Simulation summary

Calculations on YSc3InN5 (Imm2) with r2SCAN meta-GGA yield a mean atomic volume of 12 Å³ per atom.